Computed values

Formula, Space group, measured, Functional, Result
Ba3CuPu2O9, C2/m, -, r2SCAN shifted to the HSE06 gap, refractive index at 589 nm (nearly perpendicular to the bc plane) 2.32; refractive index at 589 nm (along b) 2.32; refractive index at 589 nm (at 6° from c) 2.36
Br₄F₂Rb₂Ru, C2/m, -, r2SCAN+rVV10 shifted to the HSE06 gap, refractive index at 589 nm (at 48° from a) 1.75; refractive index at 589 nm (along b) 2.02; refractive index at 589 nm (at 10° from c) 2.04
InAsO4, Cmcm, -, r2SCAN shifted to the HSE06 gap, refractive index at 589 nm (along a) 1.81; refractive index at 589 nm (along b) 1.83; refractive index at 589 nm (along c) 1.87
Rb3PuO4(OH)2·H2O, P21/c, -, r2SCAN shifted to the HSE06 gap, refractive index at 589 nm (nearly perpendicular to the bc plane) 1.72; refractive index at 589 nm (along b) 1.77; refractive index at 589 nm (at 3° from c) 1.85
Cm₂(CN₂)NCl, Cmmm, -, r2SCAN shifted to the HSE06 gap, refractive index at 589 nm (along a) 2.39; refractive index at 589 nm (along b) 2.46; refractive index at 589 nm (along c) 2.33
sodium nickel neptunium selenide Na₂Ni₂NpSe₄, P1̄, -, r2SCAN shifted to the HSE06 gap, refractive index at 589 nm (at 11° from b) 2.59; refractive index at 589 nm (at 26° from a) 2.25; refractive index at 589 nm (nearly perpendicular to the ab plane) 2.71
chromium vanadium sulfide CrVS₄, P6̄m2, -, r2SCAN+rVV10 shifted to the HSE06 gap, refractive index at 589 nm (across c) 4.06; refractive index at 589 nm (along c) 3.31
B₆Bi₄O₁₅, C2/c, -, r2SCAN shifted to the HSE06 gap, refractive index at 589 nm (at 43° from a) 2.16; refractive index at 589 nm (along b) 2.17; refractive index at 589 nm (at 35° from c) 2.18
HfO₈Se₂, P3̄m1, -, r2SCAN+rVV10 shifted to the HSE06 gap, refractive index at 589 nm (across c) 1.77; refractive index at 589 nm (along c) 1.81
CaCl2-type Br₂Ca, Pnnm, -, r2SCAN+rVV10 shifted to the HSE06 gap, refractive index at 589 nm (along a) 1.78; refractive index at 589 nm (along b) 1.79; refractive index at 589 nm (along c) 1.81
silver palladium bromide AgPdBr₄, C2/c, -, r2SCAN+rVV10 shifted to the HSE06 gap, refractive index at 589 nm (at 15° from c) 1.77; refractive index at 589 nm (at 48° from a) 2.72; refractive index at 589 nm (along b) 3.02
gadolinium cobalt oxide Gd₅Co₂O₁₂, P1, -, r2SCAN+U shifted to the HSE06 gap, refractive index at 589 nm (at 5° from a) 2.31; refractive index at 589 nm (along c) 2.71; refractive index at 589 nm (nearly perpendicular to the ac plane) 3.28
LiS₂Sb, C2/c, -, r2SCAN shifted to the HSE06 gap, refractive index at 589 nm (at 13° from c) 3.50; refractive index at 589 nm (along b) 3.58; refractive index at 589 nm (at 49° from a) 3.71
Cl₂ErO₃RbSe, P2₁/c, -, r2SCAN shifted to the HSE06 gap, refractive index at 589 nm (at 31° from c) 1.66; refractive index at 589 nm (along b) 1.66; refractive index at 589 nm (at 16° from a) 1.72
CCl₁₈Rb₄Zr₆, C2/m, -, r2SCAN+rVV10 shifted to the HSE06 gap, refractive index at 589 nm (at 29° from c) 1.81; refractive index at 589 nm (at 55° from a) 2.14; refractive index at 589 nm (along b) 2.15
PbFCl-type FLaS, -, "refractive index 2.06 (at 589 nm, middle principal value), refractive index 2.06 (tetragonal, PbFCl type, least principal value, immersion)", r2SCAN shifted to the HSE06 gap, refractive index at 589 nm (across c) 2.43; refractive index at 589 nm (along c) 2.26
Br₅HfIRb₂, I4mm, -, r2SCAN shifted to the HSE06 gap + spin-orbit coupling, refractive index at 589 nm (across c) 1.96; refractive index at 589 nm (along c) 2.00
calcium thorium phosphide CaThP₂, R3̄m, -, r2SCAN+rVV10 shifted to the HSE06 gap, refractive index at 589 nm (across c) 3.58; refractive index at 589 nm (along c) 3.21
O₉P₂Sr₂Ti, Cc, -, r2SCAN shifted to the HSE06 gap, refractive index at 589 nm (at 23° from c) 1.81; refractive index at 589 nm (along b) 1.82; refractive index at 589 nm (at 54° from a) 1.92
sodium magnesium hafnium telluride Na₂MgHfTe₄, P2/m, -, r2SCAN shifted to the HSE06 gap + spin-orbit coupling, refractive index at 589 nm (at 33° from c) 3.09; refractive index at 589 nm (along b) 3.81; refractive index at 589 nm (at 15° from a) 4.03
C₁₂H₂₂N₄, P1̄, -, r2SCAN+rVV10 shifted to the HSE06 gap, refractive index at 589 nm (at 30° from c) 1.61; refractive index at 589 nm (at 6° from b) 1.68; refractive index at 589 nm (at 44° from a) 1.91
lithium uranium bromide LiUBr₆, C2, -, r2SCAN+rVV10 shifted to the HSE06 gap, refractive index at 589 nm (at 3° from a) 2.11; refractive index at 589 nm (along b) 2.14; refractive index at 589 nm (nearly perpendicular to the ab plane) 2.15
Br₂H₆N₂Pb, C2/m, -, r2SCAN shifted to the HSE06 gap + spin-orbit coupling, refractive index at 589 nm (at 42° from c) 1.78; refractive index at 589 nm (at 35° from a) 2.00; refractive index at 589 nm (along b) 2.03
TlPuSbO6, Cm, -, r2SCAN shifted to the HSE06 gap, refractive index at 589 nm (at 61° from c) 2.19; refractive index at 589 nm (along b) 2.24; refractive index at 589 nm (at 25° from a) 2.32